Calculated properties

## 5-layer stack of GaS in AbbA CaaC AbbA CaaC AbbA stacking, bottom-up stacking notation, uppercase anions
LDA results
remark: not checked against measurements
energy of the valence band top measured from the vacuum level above: -5.760 eV
E_CBM w.r.t. the vacuum above the top surface: -4.203 eV

## 8-layer MoSe2 nanosheet with atomic planes ordered AbA BcB CaC AbA BcB CaC AbA BcB from bottom to top, bottom-up stacking notation, uppercase anions
rev-vdW-DF2 with spin-orbit coupling results
remark: not checked against measurements
valence band edge Ev at the zone centre relative to the vacuum above the top surface: -5.286 eV
fraction of the VBM state localized on layer 1 from the bottom: 0.00 %
fraction of the VBM state localized on layer 2 from the bottom: 0.00 %
fraction of the VBM state localized on layer 3 from the bottom: 0.00 %
fraction of the VBM state localized on layer 4 from the bottom: 0.00 %
fraction of the VBM state localized on layer 5 from the bottom: 5 %

## In2S3 monolayer in the α-In2Se3 structural family, biaxial strain: -1%, starting geometry for relaxation: polar, metal coordination: 4 (bottom), 6 (top)
LDA results
remark: not checked against measurements; another form is lower than the polar one
energy of the valence band top measured from the vacuum level above: -7.113 eV
E_CBM w.r.t. the vacuum above the top surface: -5.952 eV

## 5-layer stack of MoS2 in AbA BcB CaC AbA BaB stacking, bottom-up stacking notation, uppercase anions
LDA results
remark: not checked against measurements
energy of the valence band top measured from the vacuum level above: -5.481 eV
E_CBM w.r.t. the vacuum above the top surface: -4.721 eV

## a stack of MoSe2, WSe2 and WSe2 (bottom to top) in AbA BcB AbA stacking, sites lettered from the bottom, anions in capitals, strained to a common lattice
LDA results
remark: not checked against measurements
energy of the valence band top measured from the vacuum level above: -5.082 eV
E_CBM w.r.t. the vacuum above the top surface: -4.074 eV

## MoSSe monolayer stacked on a MoSe2 monolayer in the AbA BaB configuration with its S-Mo-Se planes running upward, site letters run upward, cations lowercase and anions uppercase, layers constrained to equal in-plane lattice constants
LDA results
remark: not checked against measurements
energy of the valence band top measured from the vacuum level above: -4.784 eV
E_CBM w.r.t. the vacuum above the top surface: -3.918 eV

## bilayer α-In2Se3 with oppositely polarized layers (tetrahedral sides outward) in AbBcA BaCcB registry, out-of-plane pressure of 2 GPa, stacking labeled bottom to top, anions in uppercase
rev-vdW-DF2 results
remark: not checked against measurements; a layer's own planes slip at some shifts, so it may keep its form only by symmetry
energy of the valence band top measured from the vacuum level above: -5.061 eV
E_CBM w.r.t. the vacuum above the top surface: -4.743 eV

## multilayer WSe2 with 5 layers in AbA-CaC-AbA-CaC-AbA registry, bottom-up stacking notation, uppercase anions
r2SCAN+rVV10 results
remark: not checked against measurements
valence band edge Ev at the zone centre relative to the vacuum above the top surface: -5.088 eV
fraction of the VBM state localized on layer 1 from the bottom: 5 %
fraction of the VBM state localized on layer 2 from the bottom: 24 %
fraction of the VBM state localized on layer 3 from the bottom: 40 %
fraction of the VBM state localized on layer 4 from the bottom: 24 %
fraction of the VBM state localized on layer 5 from the bottom: 5 %

## 3-layer WS2 nanosheet with mirror-symmetric AbA–BcB–AbA stacking, bottom-up stacking notation, uppercase anions
optB86b-vdW results
remark: not checked against measurements
energy of the valence band top measured from the vacuum level above: -5.363 eV
E_CBM w.r.t. the vacuum above the top surface: -4.117 eV

## an SnS-type monolayer of GeSe, at +2% biaxial strain, relaxed from a polar start
r2SCAN results
remark: not checked against measurements
energy of the valence band top measured from the vacuum level above: -5.279 eV
E_CBM w.r.t. the vacuum above the top surface: -3.292 eV

## 1L-MoSe2 on polar 1L-CuBiP2Se6, 2×2 on 1×1 supercell, polar layer strained to match, polarization pointing away from MoSe2, which sits on the Cu-free side
optB86b-vdW results
remark: not checked against measurements
energy of the valence band top measured from the vacuum level above: -5.482 eV
E_CBM w.r.t. the vacuum above the top surface: -4.756 eV

## bilayer of MoSSe (S-Mo-Se from the bottom) on MoSSe (Se-Mo-S from the bottom) in AbA BaB stacking, bottom-up stacking notation, uppercase anions
LDA results
remark: not checked against measurements
energy of the valence band top measured from the vacuum level above: -4.813 eV
E_CBM w.r.t. the vacuum above the top surface: -3.967 eV

## a stack of WS2, MoS2 and WS2 (bottom to top) in AbA BcB CbC stacking, sites lettered from the bottom, anions in capitals, strained to a common lattice
LDA results
remark: not checked against measurements
energy of the valence band top measured from the vacuum level above: -5.438 eV
E_CBM w.r.t. the vacuum above the top surface: -4.406 eV

## parallel bilayer of PtS2 on H-MoTe2 in AbA BcA stacking, site letters run upward, cations lowercase and anions uppercase, layers constrained to equal in-plane lattice constants
rev-vdW-DF2 with spin-orbit coupling results
remark: not checked against measurements
VBM energy at K with the top-side vacuum level set to zero: -5.460 eV
fraction of the VBM state localized on layer 1 from the bottom: 100 %
fraction of the VBM state localized on layer 2 from the bottom: 0.00 %
conduction band edge at a fraction 0.73 of the path from Γ to K with respect to the vacuum level above the slab: -4.774 eV
CBM weight on layer 1 from the bottom: 16 %
CBM weight on layer 2 from the bottom: 84 %

## an antiparallel bilayer of Bi2Se3 on InSe in AbbA BaCbA stacking, sites lettered from the bottom, anions in capitals, strained to a common lattice
HSE06 on r2SCAN+rVV10 geometries results
remark: not checked against measurements
VBM relative to the vacuum level above (at 0.12 of the way from Γ to K): -6.038 eV
fraction of the VBM state localized on layer 1 from the bottom: 52 %
fraction of the VBM state localized on layer 2 from the bottom: 48 %
conduction band edge at Γ with respect to the vacuum level above the slab: -4.739 eV
CBM weight on layer 1 from the bottom: 7 %
CBM weight on layer 2 from the bottom: 93 %

## 3R-type bilayer BN with stacking sequence Ab-Bc, biaxially strained by +2%, stacking written from the bottom layer up, anion sites capitalized
HSE06 on r2SCAN+rVV10 geometries results
remark: not checked against measurements
VBM energy at K with the top-side vacuum level set to zero: -6.578 eV
fraction of the VBM state localized on layer 1 from the bottom: 100 %
fraction of the VBM state localized on layer 2 from the bottom: 0.00 %
M-valley conduction band edge Ec relative to the vacuum level on the upper side: -0.881 eV
CBM weight on layer 1 from the bottom: 38 %
CBM weight on layer 2 from the bottom: 62 %

## two-dimensional SnTe monolayer with the SnS-type lattice, biaxially strained by -1%, initialized in a polar state and then relaxed
r2SCAN+rVV10 results
remark: not checked against measurements
valence band maximum relative to the vacuum above (at 0.80 of the way from Γ to X): -4.046 eV
conduction band edge at a fraction 0.83 of the path from Γ to Y with respect to the vacuum level above the slab: -3.307 eV

## bilayer HfSe2 stacked AbC AcB with one layer rotated in plane by 180°, bottom-up stacking notation, uppercase anions
rev-vdW-DF2 with spin-orbit coupling results
remark: not checked against measurements
valence band edge Ev at the zone centre relative to the vacuum above the top surface: -5.389 eV
fraction of the VBM state localized on layer 1 from the bottom: 79 %
fraction of the VBM state localized on layer 2 from the bottom: 21 %
M-valley conduction band edge Ec relative to the vacuum level on the upper side: -5.168 eV
CBM weight on layer 1 from the bottom: 3 %
CBM weight on layer 2 from the bottom: 97 %

## an antiparallel bilayer of ZrSe2 on GaSe in AbbA CbA stacking, sites lettered from the bottom, anions in capitals, strained to a common lattice
rev-vdW-DF2 results
remark: not checked against measurements
energy of the valence band top measured from the vacuum level above: -5.794 eV
E_CBM w.r.t. the vacuum above the top surface: -5.366 eV

## an antiparallel bilayer of WSi2N4 in AbBcBbA BaAcAaB stacking, sites lettered from the bottom, anions in capitals
optB86b-vdW results
remark: not checked against measurements
energy of the valence band top measured from the vacuum level above: -5.266 eV
E_CBM w.r.t. the vacuum above the top surface: -3.233 eV

## bilayer H-MoTe2 with 3R-type AbA BcB stacking, out-of-plane pressure of 4 GPa, stacking labeled bottom to top, anions in uppercase
r2SCAN+rVV10 results
remark: not checked against measurements
valence band edge Ev at the zone centre relative to the vacuum above the top surface: -4.730 eV
fraction of the VBM state localized on layer 1 from the bottom: 47 %
fraction of the VBM state localized on layer 2 from the bottom: 53 %
EC(K) − E_vac,top: -4.051 eV
CBM weight on layer 1 from the bottom: 100 %
CBM weight on layer 2 from the bottom: 0.00 %

## 1L-MoS2 on polar 1L-CuBiP2S6, 2×2 on 1×1 supercell, polar layer strained to match, polarization pointing away from MoS2, which sits on the Cu-free side
rev-vdW-DF2 results
remark: not checked against measurements
energy of the valence band top measured from the vacuum level above: -6.103 eV
E_CBM w.r.t. the vacuum above the top surface: -4.508 eV

## stack of two identically oriented HfS2 monolayers in the AbC BcA arrangement, bottom-up stacking notation, uppercase anions
optB86b-vdW results
remark: not checked against measurements
energy of the valence band top measured from the vacuum level above: -6.447 eV
E_CBM w.r.t. the vacuum above the top surface: -5.411 eV

## an antiparallel bilayer of SnSe2 in AbC AcB stacking, under a vertical pressure of 4 GPa, sites lettered from the bottom, anions in capitals
rev-vdW-DF2 results
remark: not checked against measurements
energy of the valence band top measured from the vacuum level above: -5.920 eV
E_CBM w.r.t. the vacuum above the top surface: -5.479 eV

## bilayer ZrSe2 stacked AbC AcB with one layer rotated in plane by 180°, biaxially strained by -2%, stacking written from the bottom layer up, anion sites capitalized
rev-vdW-DF2 with spin-orbit coupling results
remark: not checked against measurements; rough, as the gap is nearly or fully closed
valence band edge Ev at the zone centre relative to the vacuum above the top surface: -5.343 eV
fraction of the VBM state localized on layer 1 from the bottom: 54 %
fraction of the VBM state localized on layer 2 from the bottom: 46 %
M-valley conduction band edge Ec relative to the vacuum level on the upper side: -5.400 eV
CBM weight on layer 1 from the bottom: 5 %
CBM weight on layer 2 from the bottom: 95 %

## two-dimensional NbOBr2 monolayer with the NbOI2-type lattice, geometry optimization started from a polar phase
r2SCAN results
remark: not checked against measurements
energy of the valence band top measured from the vacuum level above: -5.957 eV
E_CBM w.r.t. the vacuum above the top surface: -4.836 eV

## 2D heterojunction of monolayer HfSe2 and polar α-In2Se3-structured monolayer Ga2Se3, 1×1 polar layer strained to the 1×1 HfSe2 lattice, with its polarization and tetrahedrally coordinated side toward the overlayer
optB86b-vdW results
remark: not checked against measurements; rough, as the gap is nearly or fully closed
energy of the valence band top measured from the vacuum level above: -5.158 eV
E_CBM w.r.t. the vacuum above the top surface: -5.161 eV

## vdW bilayer of Ga2S3 with α-In2Se3-type layers stacked AcBbA BcCaB and their four-coordinate sides in contact, bottom-up stacking notation, uppercase anions
LDA results
remark: not checked against measurements
energy of the valence band top measured from the vacuum level above: -6.926 eV
E_CBM w.r.t. the vacuum above the top surface: -5.366 eV

## stack of two identically oriented SnS2 monolayers in the AbC BcA arrangement, bottom-up stacking notation, uppercase anions
optB86b-vdW results
remark: not checked against measurements
energy of the valence band top measured from the vacuum level above: -6.867 eV
E_CBM w.r.t. the vacuum above the top surface: -5.596 eV

## vdW bilayer of InSe with zero twist angle and AbbA BccB stacking, biaxially strained by +2%, stacking written from the bottom layer up, anion sites capitalized
rev-vdW-DF2 with spin-orbit coupling results
remark: not checked against measurements
VBM relative to the vacuum level above (at 0.19 of the way from Γ to K): -5.738 eV
fraction of the VBM state localized on layer 1 from the bottom: 51 %
fraction of the VBM state localized on layer 2 from the bottom: 49 %
conduction band edge at Γ with respect to the vacuum level above the slab: -5.097 eV
CBM weight on layer 1 from the bottom: 47 %
CBM weight on layer 2 from the bottom: 53 %

## WSSe monolayer stacked on a WSe2 monolayer in the AbA BaB configuration with its S-W-Se planes running upward, site letters run upward, cations lowercase and anions uppercase, layers constrained to equal in-plane lattice constants
rev-vdW-DF2 results
remark: not checked against measurements
energy of the valence band top measured from the vacuum level above: -4.654 eV
E_CBM w.r.t. the vacuum above the top surface: -3.685 eV

## a bilayer of WSSe (S-W-Se from the bottom) in AbA BaB stacking, sites lettered from the bottom, anions in capitals
rev-vdW-DF2 with spin-orbit coupling results
remark: not checked against measurements
VBM energy at K with the top-side vacuum level set to zero: -4.441 eV
fraction of the VBM state localized on layer 1 from the bottom: 99 %
fraction of the VBM state localized on layer 2 from the bottom: 1 %
conduction band edge at a fraction 0.55 of the path from Γ to K with respect to the vacuum level above the slab: -3.668 eV
CBM weight on layer 1 from the bottom: 8 %
CBM weight on layer 2 from the bottom: 92 %